{"formula": "α-cristobalite SiO2(101) with 4.9 F per nm²", "case": "C atom (bonded to 3 H and C; C-C 1.52 Å) of intact adsorbed Hf(NEtMe)4, coverage 0.61 per nm²", "xc": "r2SCAN+rVV10", "carbon–hydrogen bond length [Å]": 1.09, "Δz above the uppermost heavy atom of the adsorbate-free surface [Å]": 1.0}
{"formula": "fluorinated monoclinic HfO₂(001) surface with 7.6 bridging F atoms per nm²", "case": "C atom (bonded to H, N and C; one of 2 alike) of intact adsorbed pyridine, at a coverage of 0.95/nm²", "xc": "r2SCAN+rVV10", "remark": "one of several forms of this termination; the surface is metastable, as it has a lower form", "carbon–hydrogen bond length [Å]": 1.08, "carbon–nitrogen bond length [Å]": 1.34, "interatomic distance between bonded C atoms [Å]": 1.38, "Δz above the uppermost heavy atom of the adsorbate-free surface [Å]": 1.5}